At the r²SCAN level, interstitial C next to interstitial O in 4H-SiC (space group P63mc) (4H polytype, charge 0, C1 symmetry, atom: the defect's C, with 2 C and 2 Si as neighbours) shows an Einstein wavenumber ν̃_E in the stiffest direction with the remaining atoms held fixed of 1098 1/cm, a single-atom vibrational frequency along the axis of intermediate stiffness with all other atoms frozen of 840 1/cm and an Einstein wavenumber along the softest principal axis (all other atoms fixed) of 553 1/cm.

According to r²SCAN+rVV10, Pt single atom + V_S(top) + V_S(bottom), nearest pair, in free-standing 1T-PtS2 monolayer (at the top of the penetration barrier) has a deformation energy of the sheet of 3.21 eV.

At the RPBE on r²SCAN+rVV10 geometries level, a polar o-phase (Pca21) Hf0.5Zr0.5O2 (111) layer between two grounded Al (111) contacts (idealized single-domain stack with sharp interfaces, ordered alloy film of 6 cation planes, its in-plane lattice imposed on cubic close-packed Al, polarization taken as the change from cubic fluorite) (remark: not checked against measurements) shows an out-of-plane electric field Ez inside the film (negative if antiparallel to P) of 0.5 MV/cm.

At the transition-state theory on r²SCAN+rVV10 level, tetrakis(dimethylamido)hafnium adsorbed on a full inhibitor layer of hexanethiol (bound by HexSH → C6H13S* + ½ H2; 6.1 per nm²) on clean Cu(111) (lateral cell area 1.48 nm², under 10 Pa of gas) (remark: not checked against measurements; with estimated vibrations) shows a log10(equilibrium coverage) of the molecularly adsorbed species at 250 °C, as a fraction of sites and with reactions neglected of -11.5.

According to LAK, Ti3B4 (space group Immm, #71) (r2SCAN-relaxed structure, a < b < c) has an areal ballistic conductance for transport normal to the (001) plane of 0.394 ×10¹⁵ S/m², an areal ballistic conductance for transport normal to the (100) plane of 0.716 ×10¹⁵ S/m², an areal ballistic conductance for transport normal to the (010) plane of 0.414 ×10¹⁵ S/m², an areal ballistic conductance for transport normal to the (110) plane of 0.610 ×10¹⁵ S/m², an areal ballistic conductance for transport normal to the (101) plane of 0.705 ×10¹⁵ S/m² and an areal ballistic conductance for transport normal to the (011) plane of 0.417 ×10¹⁵ S/m².

At the r²SCAN+rVV10//rev-vdW-DF2 level, the cyclo[C(CCH)CHCHCHCHCH] surface species on molybdenum (110) (remark: the same calculation in rev-vdW-DF2 missed its lab check) shows an adsorbate binding energy (negative = attractive) of -6.12 eV and a ΔEf [CH4(g)/H2(g) reference] of 6.20 eV.

At the RPBE ΔSCF on r²SCAN+rVV10 geometries level, an O atom (in C6H5CoO; bonded to C, and to W of the surface) of the adsorbed product of the step CoCp(CO)2 → Co(C5H5)(CO)* + CO* on bare W(110) (coverage 0.88 per nm²) (remark: its lab check passed, but had no case like this; the product may have lower forms) shows an O 1s BE (vs. EF, one-point calibration to experiment) of 530.72 eV.

At the r²SCAN + Boltzmann transport level, rock-salt ZrN (space group Fm-3m) (remark: this method missed its lab check; the phonons aren't converged) shows a phonon-limited electrical resistivity at 295 K of 14.2 μΩ-cm, a phonon-limited electrical resistivity at 373 K of 19.0 μΩ-cm and a phonon-limited electrical resistivity at 673 K of 36.6 μΩ-cm.

According to transition-state theory on optB88-vdW//r²SCAN+rVV10, the reaction [C6H6N]* + MoOCl4 → Cl* + [C6H6N]MoOCl3 at a full inhibitor layer of aniline (bound by aniline → C6H6N* + ½ H2; 4.5 per nm²) on bare TiN(100) (1.78 nm² cell, gas at 10 Pa) (remark: not checked against measurements; other bonds change too; with estimated vibrations) has an Arrhenius activation energy for product desorption into the gas phase at 400 °C of 0.99 eV and a base-10 logarithm of the product desorption rate constant in s⁻¹ at 400 °C of 12.6.

At the r²SCAN+rVV10//rev-vdW-DF2 level, the elementary step H2* + Cl* → HCl* + H* on CoAl(110) with mixed Al/Co termination (remark: not checked against measurements; the slab's lower magnetic state isn't used) shows a ΔE_rxn (species adsorbed separately) of 0.64 eV.

According to ωB97M-V//ωB97X-D3(BJ), the gas-phase dissociation HfF3Cl⁻ → HfF3⁻ + Cl (remark: not checked against measurements) has a fragmentation energy at 0 K of 4.71 eV.

According to PBEsol on r²SCAN+rVV10 geometries, a shorted thin-film capacitor of wurtzite-structured Al0.75Y0.25N(0001) with Si-terminated CoSi2(111) as top and bottom electrodes (8 cation planes thick, ordered alloy with zigzag chains of the rarer cation, fluorite-type CoSi2 strained to fit the film, abrupt single-domain model) (remark: the same calculation in r2SCAN+rVV10 missed its lab check; an electrode reconstructed; includes any change in the interface's bonding) has a Φn(P away from electrode) − Φn(P toward electrode) of -0.50 eV.

At the HSE06 on r²SCAN geometries level, cleavage along a (10-10) plane decorated with H interstitials in Si3N4 (space group P6_3/m, #176) (β-Si3N4 structure, H areal density 9.06 nm⁻² (2 per primitive 2D cell), charge-neutral cell, cleaved at an interlayer spacing of 1.24 Å, both surfaces Si-terminated) (remark: not checked against measurements; may depend on the slab's thickness) shows a change in relaxed work of separation per H atom (bulk-to-surface segregation energy, negative if embrittling) of -2.81 eV, a relative change in relaxed work of separation with respect to the pure crystal of -84.7 % and a relaxed cleavage energy (sum over both faces) of 0.735 J m-2.

At the ωB97M-V/C-PCM//B3LYP-D4 level, Si–N bond cleavage in Si(NH2)3-NHCH3 (a cluster model of SiCN) by H3PO4 in aqueous solution (3 additional explicit water molecules, 1 M etchant, associative mechanism) (remark: this method missed its lab check; the change with temperature is unreliable; probably overstates the barrier, as another protonated group would leave first; ωB97M-V's Si-N barriers are far below those from measured etch rates) shows a base-10 logarithm of the per-bond Eyring rate in s⁻¹ at 80 °C and an etchant concentration of 1 mol L⁻¹ of 5.0 and a base-10 logarithm of the per-bond Eyring rate in s⁻¹ at 160 °C and an etchant concentration of 1 mol L⁻¹ of 6.5.

At the PBEsol on r²SCAN+rVV10 geometries level, a short-circuited Pt(110)/Hf0.5Zr0.5O2(001)/Pt(110) capacitor with a polar Pca2_1 film (8 cation planes thick, ordered alloy, fcc Pt strained to fit the film, abrupt single-domain model, polarization counted from cubic fluorite, polarized from bottom to top, with one O moved from the film's outermost layer into the electrode at the top interface, one per 79 Å², neutral cell) (remark: not checked against measurements; the electrode is strained by up to 5.7%; an electrode reconstructed; the defect is spread over several sites; includes a change in the film far from the defect; includes the electrode's rearranging; an unfinished lab check has two electrodes in the wrong order) shows an energy to transfer that O atom into the electrode of 2.91 eV.

At the ωB97M-V//ωB97X-D3(BJ) level, gaseous WHF5 (name: pentafluorohydridotungsten) shows a proportion of W 5d character in the extra electron's orbital in the optimised anion structure of 71 %, a proportion of F 2p character in the extra electron's orbital in the optimised anion structure of 23 %, a fraction of the relaxed anion's excess-electron orbital outside the occupied free-atom shells of 5 % and an rms radius of the anion orbital holding the extra electron after geometry relaxation of 1.3 Å.